Computed values

OFR2 run on NiIrBaSi₂ (1 0 0) (I-4m2, No. 119), 8.0 Å thick layer finished: workfunction = 3.1 eV
PET-OMat-S (machine-learned potential) run on NiCu₂SiO₅ (C2/m, No. 12) finished: atomic volume = 12 Å^3/atom